Calculated properties

At the DFT-LDA level, a neutral gallium vacancy (site 1 of 2) in InGa2AlAs4 [I-4, #82] (32-atom simulation cell, with respect to the elemental phases) (remark: doubtful: it includes the strain energy of another functional's geometry) shows a formation energy of 3.58 eV.